DFT results

Calculations on the reaction AlH3(NMe3) → AlH2(NMe3)* + H* (AlH3(NMe3) = trihydrido(trimethylamine)aluminium) on bare Ru(0001) slab (1.01 nm² surface unit cell, gas-phase pressure of 10 Pa) with transition-state theory on r2SCAN+rVV10 (remark: this method missed its lab check on sticking probabilities) yield an Arrhenius activation energy for reaction from the adsorbed state (250 °C) of 0.09 eV, a base-10 logarithm of the Arrhenius A factor for reaction from the adsorbed precursor state in s⁻¹ at 250 °C of 13.7, a log10 of the rate constant from the adsorbed state in s⁻¹ at 250 °C of 12.8, a common logarithm of the rate coefficient for the reverse process (per second) at 250 °C of 12.9 and a log10 of the reaction probability per surface collision at 250 °C of 0.0.
With transition-state theory on optB88-vdW//r2SCAN+rVV10, we obtain for the reaction Ru(EtCp)2 → C14H17Ru* + H* (by C-H scission; Ru(EtCp)2 = bis(ethylcyclopentadienyl)ruthenium) at a full inhibitor layer of pyridine (bound by pyridine → C5H4N* + ½ H2; 4.7 per nm²), less one molecule per cell, on bare W(110) slab (1.48 nm² surface unit cell, gas-phase pressure of 10 Pa) (remark: not checked against measurements; the inhibitors move aside, over an unknown barrier; with estimated vibrations) an Arrhenius activation energy for reaction from the adsorbed state (250 °C) of 1.09 eV, a log10 of the rate constant from the adsorbed state in s⁻¹ at 250 °C of 2.1, a common logarithm of the rate coefficient for the reverse process (per second) at 250 °C of 6.1 and a log10 of the reaction probability per surface collision at 250 °C of -6.0.
Calculations on the reaction O-H* + AlMe2(OiPr) → O-AlMe2* + iPrOH (AlMe2(OiPr) = isopropoxodimethylaluminium) at a full inhibitor layer of bis(dimethylamino)dimethylsilane (bound by SiMe2(NMe2)2 + H* → SiC4H12N* + C2H7N; 2.1 per nm²), less one molecule per cell, on amorphous SiO2 with 4.1 OH per nm² (1.45 nm² cell, gas at 10 Pa) with transition-state theory on rev-vdW-DF2//r2SCAN+rVV10 (remark: not checked against measurements; one patch of a glass that a learned potential made; the reference layer relaxed to a lower form; the slab has a lower form; with estimated vibrations) yield an Arrhenius activation energy for reaction from the adsorbed state (250 °C) of 0.72 eV, a log10 of the rate constant from the adsorbed state in s⁻¹ at 250 °C of 6.1, a common logarithm of the rate coefficient for the reverse process (per second) at 250 °C of 6.0, an Ea for desorption of the gaseous product (Arrhenius, 250 °C) of 1.20 eV, a decadic logarithm of the rate constant for release of the gaseous product from the surface in s⁻¹ at 250 °C of 5.4 and a log10 of the reaction probability per surface collision at 250 °C of -0.9.
Calculations on the reaction O-H* + MoF6 → O-MoF5* + HF on OH- and NH-terminated β-Si3N4(0001) (6.0 OH/nm², 6.0 NH/nm²) (1.50 nm² surface unit cell, gas-phase pressure of 10 Pa) with transition-state theory on rev-vdW-DF2//r2SCAN+rVV10 (remark: this method missed its lab check on sticking probabilities; includes a surface proton's move; the slab has a lower form) yield an Arrhenius activation energy for reaction from the adsorbed state (250 °C) of 0.91 eV and a log10 of the rate constant from the adsorbed state in s⁻¹ at 250 °C of 4.3.
With transition-state theory on HSE06-D3(BJ)//r2SCAN+rVV10, we obtain for the reaction O-H* + Ru(EtCp)2 → O-Ru(EtCp)* + EtCpH (Ru(EtCp)2 = bis(ethylcyclopentadienyl)ruthenium) at a full inhibitor layer of ethanol (bound by EtOH + OH* → C2H5O* + H2O; 4.5 per nm²), less one molecule per cell, on hydroxylated monoclinic ZrO2 (-111) surface with a bridging OH density of 4.5 nm⁻² (1.33 nm² surface unit cell, gas-phase pressure of 10 Pa) (remark: not checked against measurements; with estimated vibrations) an Arrhenius activation energy for reaction from the adsorbed state (250 °C) of 2.43 eV, a log10 of the rate constant from the adsorbed state in s⁻¹ at 250 °C of -10.9, a common logarithm of the rate coefficient for the reverse process (per second) at 250 °C of 8.7, an Ea for desorption of the gaseous product (Arrhenius, 250 °C) of 0.88 eV, a decadic logarithm of the rate constant for release of the gaseous product from the surface in s⁻¹ at 250 °C of 11.5 and a log10 of the reaction probability per surface collision at 250 °C of -20.5.
Calculations on the reaction O-H* + MoO2Cl2 → O-MoO2Cl* + HCl at a full inhibitor layer of iodoethane (bound by EtI + H* → C2H5* + HI; 4.5 per nm²) on amorphous Al2O3 with 7.2 OH per nm² (1.11 nm² cell, gas at 10 Pa) with transition-state theory on ωB97M-V//r2SCAN+rVV10 (remark: not checked against measurements; a higher saddle may lie on the way; an unconfirmed saddle; one patch of a glass that a learned potential made; the slab has a lower form; with estimated vibrations) yield an Arrhenius activation energy for reaction from the adsorbed state (400 °C) of 0.56 eV, a log10 of the rate constant from the adsorbed state in s⁻¹ at 400 °C of 9.0, a common logarithm of the rate coefficient for the reverse process (per second) at 400 °C of 12.4 and a log10 of the reaction probability per surface collision at 400 °C of -1.2.
Calculations on the reaction O-H* + HfCl4 → O-HfCl3* + HCl at a full inhibitor layer of butanethiol (bound by BuSH + OH* → C4H9S* + H2O; 3.3 per nm²) on amorphous HfO2 with 6.7 OH/nm² (1.19 nm² surface unit cell, gas-phase pressure of 10 Pa) with transition-state theory on optB88-vdW//r2SCAN+rVV10 (remark: not checked against measurements; from a constrained structure, not a true saddle; one patch of a glass that a learned potential made; with estimated vibrations) yield an Arrhenius activation energy for reaction from the adsorbed state (250 °C) of 0.72 eV, a log10 of the rate constant from the adsorbed state in s⁻¹ at 250 °C of 6.2 and a log10 of the reaction probability per surface collision at 250 °C of 0.0.
Calculations on the reaction Mo(CO)6 → Mo(CO)5* + CO* on bare Pt(111) slab (1.07 nm² surface unit cell, gas-phase pressure of 10 Pa) with transition-state theory on rev-vdW-DF2//r2SCAN+rVV10 (remark: this method missed its lab check on sticking probabilities; a lower, reacted state exists; its electronic state is in doubt) yield an Arrhenius activation energy for reaction from the adsorbed state (250 °C) of 0.09 eV, a log10 of the rate constant from the adsorbed state in s⁻¹ at 250 °C of 11.9, a common logarithm of the rate coefficient for the reverse process (per second) at 250 °C of 2.4 and a log10 of the reaction probability per surface collision at 250 °C of 0.0.
With transition-state theory on r2SCAN+rVV10, we obtain for the reaction Mo(cht)(CO)3 → Mo(cht)(CO)2* + CO* (Mo(cht)(CO)3 = tricarbonyl(cycloheptatriene)molybdenum) at a full inhibitor layer of acetic acid (bound by AcOH → C2H3O2* + ½ H2; 5.6 per nm²), less one molecule per cell, on clean TiN(100) (1.78 nm² surface unit cell, gas-phase pressure of 10 Pa) (remark: not checked against measurements; a higher saddle may lie on the way; from a constrained structure, not a true saddle; with estimated vibrations) an Arrhenius activation energy for reaction from the adsorbed state (250 °C) of 1.00 eV, a base-10 logarithm of the Arrhenius A factor for reaction from the adsorbed precursor state in s⁻¹ at 250 °C of 13.1, a log10 of the rate constant from the adsorbed state in s⁻¹ at 250 °C of 3.5, a common logarithm of the rate coefficient for the reverse process (per second) at 250 °C of 11.3 and a log10 of the site-normalized forward reaction rate in s⁻¹ at 250 °C, treating the reaction as irreversible of -1.2.
Calculations on the reaction Ru(PhEt)(Et-chd) → Ru(PhEt)* + Et-chd (Ru(PhEt)(Et-chd) = (1-ethyl-1,4-cyclohexadiene)(ethylbenzene)ruthenium) on amorphous TiO2 with 4.1 OH/nm² (1.46 nm² surface unit cell, gas-phase pressure of 10 Pa) with transition-state theory on optB88-vdW//r2SCAN+rVV10 (remark: r2SCAN+rVV10 missed its lab check on sticking probabilities; a higher saddle may lie on the way; a lower path may exist; an upper limit; crowded by its periodic images; its electronic state is in doubt; may be too low, as electrons probably enter the slab's coarsely sampled conduction band; one patch of a glass that a learned potential made) yield an Arrhenius activation energy for reaction from the adsorbed state (250 °C) of 1.17 eV and a log10 of the rate constant from the adsorbed state in s⁻¹ at 250 °C of 1.5.
Calculations on the reaction HfCl4 → HfCl3* + Cl* at a full inhibitor layer of 3-hexyne (bound by hexyne → C6H9* + ½ H2; 2.7 per nm²) on bare Cu(111) slab (1.48 nm² surface unit cell, gas-phase pressure of 10 Pa) with transition-state theory on rev-vdW-DF2//r2SCAN+rVV10 (remark: not checked against measurements; the inhibitors move aside, over an unknown barrier; with estimated vibrations) yield an Arrhenius activation energy for reaction from the adsorbed state (250 °C) of 0.46 eV, a log10 of the rate constant from the adsorbed state in s⁻¹ at 250 °C of 8.7, a common logarithm of the rate coefficient for the reverse process (per second) at 250 °C of 11.2 and a log10 of the site-normalized forward reaction rate in s⁻¹ at 250 °C, treating the reaction as irreversible of 1.6.
With transition-state theory on ωB97M-V//r2SCAN+rVV10, we obtain for the reaction AsH3 → AsH2* + H* (with the H going to the surface's N or O, opening one of the surface's Si-N bonds) on amorphous Si2N2O slab bearing NH2 (1.7 nm⁻²), OH (3.4 nm⁻²) and NH (3.4 nm⁻²) (1.18 nm² surface unit cell, gas-phase pressure of 10 Pa) (remark: r2SCAN+rVV10 missed its lab check on sticking probabilities; its edge-sharing tetrahedra may be unusually reactive; one patch of a glass that a learned potential made; the slab has a lower form) an Arrhenius activation energy for reaction from the adsorbed state (250 °C) of 1.95 eV, a log10 of the rate constant from the adsorbed state in s⁻¹ at 250 °C of -7.3, a common logarithm of the rate coefficient for the reverse process (per second) at 250 °C of -3.3 and a log10 of the site-normalized forward reaction rate in s⁻¹ at 250 °C, treating the reaction as irreversible of -15.3.
With transition-state theory on r2SCAN+rVV10, we obtain for the reaction MoCl5 → MoCl4* + Cl* at a full inhibitor layer of acetic acid (bound by AcOH → C2H3O2* + ½ H2; 6.8 per nm²) on bare Co(0001) (1.47 nm² cell, gas at 10 Pa) (remark: not checked against measurements; each molecule is taken to wait as the bound ion; from a constrained structure, not a true saddle; the adsorbed precursor is ionized, so this holds only at about one per cell; the inhibitors move aside, over an unknown barrier; with estimated vibrations) an Arrhenius activation energy for reaction from the adsorbed state (400 °C) of 1.43 eV, a base-10 logarithm of the Arrhenius A factor for reaction from the adsorbed precursor state in s⁻¹ at 400 °C of 12.1, a log10 of the rate constant from the adsorbed state in s⁻¹ at 400 °C of 1.4 and a log10 of the site-normalized forward reaction rate in s⁻¹ at 400 °C, treating the reaction as irreversible of 0.9.
With transition-state theory on r2SCAN+rVV10, we obtain for the reaction HfCl4 → HfCl3* + Cl* on bare NiAl(110) (0.92 nm² cell, gas at 10 Pa) (remark: this method missed its lab check on sticking probabilities) an Arrhenius activation energy for reaction from the adsorbed state (250 °C) of 0.38 eV, a base-10 logarithm of the Arrhenius A factor for reaction from the adsorbed precursor state in s⁻¹ at 250 °C of 12.8, a log10 of the rate constant from the adsorbed state in s⁻¹ at 250 °C of 9.1, a common logarithm of the rate coefficient for the reverse process (per second) at 250 °C of 11.3 and a log10 of the site-normalized forward reaction rate in s⁻¹ at 250 °C, treating the reaction as irreversible of 4.1.
Calculations on the reaction [C6H5N]H* + Ru(EtCp)2 → [C6H5N]Ru(EtCp)* + EtCpH (Ru(EtCp)2 = bis(ethylcyclopentadienyl)ruthenium) at a full inhibitor layer of aniline (bound by aniline + OH* → C6H6N* + H2O; 3.9 per nm²) on amorphous Ta2O5 with 4.7 OH per nm² (1.27 nm² cell, gas at 10 Pa) with transition-state theory on optB88-vdW//r2SCAN+rVV10 (remark: not checked against measurements; a higher saddle may lie on the way; a spectator ligand has slipped on or left its metal; an unconfirmed saddle; one patch of a glass that a learned potential made; the slab has a lower form; with estimated vibrations) yield an Arrhenius activation energy for reaction from the adsorbed state (250 °C) of 3.68 eV, a log10 of the rate constant from the adsorbed state in s⁻¹ at 250 °C of -23.4, a common logarithm of the rate coefficient for the reverse process (per second) at 250 °C of 7.0 and a log10 of the reaction probability per surface collision at 250 °C of -33.4.